DFT results

compound; space group; case; theory; result; expt.
Ni2VSi; I4/mmm; -; r²SCAN; "theoretical density 7.17 g cm⁻³; ΔE vs. competing phases 133 meV atom⁻¹; cohesive energy (E_coh) 5.04 eV atom⁻¹; density of states at the Fermi level 0.68 per eV per atom"; -
CaCr2O6; No. 15; -; r²SCAN+rVV10; "theoretical density 4.00 g cm⁻³; ΔE vs. competing phases 189 meV atom⁻¹; cohesive energy (E_coh) 5.25 eV atom⁻¹"; -
YPd2Al; No. 194; -; r²SCAN; "theoretical density 7.29 g cm⁻³; ΔE vs. competing phases -21 meV atom⁻¹; cohesive energy (E_coh) 4.94 eV atom⁻¹; density of states at the Fermi level 0.54 per eV per atom"; -
B32 LiGa; -; -; PBE; "theoretical density 4.17 g cm⁻³; ΔE vs. competing phases -17 meV atom⁻¹; cohesive energy (E_coh) 2.44 eV atom⁻¹; density of states at the Fermi level 0.162 per eV per atom"; -
Cu2Mn3F10; No. 1; -; r²SCAN+U; "theoretical density 4.33 g cm⁻³; ΔE vs. competing phases 33 meV atom⁻¹"; -
ordered BaTe0.5Se1.5; No. 4; -; r²SCAN+rVV10; "theoretical density 5.09 g cm⁻³; cohesive energy (E_coh) 4.08 eV atom⁻¹"; -
beta-Si3N4; -; -; PBEsol; theoretical density 3.18 g cm⁻³; density 3190 kg/m³, or 3.19 g/cm³ (β, theoretical pore-free density)
NbFeSi; No. 62; spin polarization neglected; r²SCAN; "theoretical density 7.35 g cm⁻³; cohesive energy (E_coh) 5.74 eV atom⁻¹; density of states at the Fermi level 0.76 per eV per atom"; -
Cs2SnI2Br4; Imm2; -; r²SCAN+rVV10; "theoretical density 4.64 g cm⁻³; ΔE vs. competing phases 12 meV atom⁻¹; cohesive energy (E_coh) 2.86 eV atom⁻¹"; -
Bi2MnFeO6; P1; -; r²SCAN+U; "theoretical density 8.24 g cm⁻³; ΔE vs. competing phases 29 meV atom⁻¹"; -
RbTaF6; No. 225; -; r²SCAN; "theoretical density 3.00 g cm⁻³; ΔE vs. competing phases 27 meV atom⁻¹; cohesive energy (E_coh) 5.21 eV atom⁻¹"; -
RbOH; Cmcm; -; r²SCAN; "theoretical density 3.41 g cm⁻³; ΔE vs. competing phases 21 meV atom⁻¹; cohesive energy (E_coh) 3.36 eV atom⁻¹"; density 3.203 g/cm³ (B33)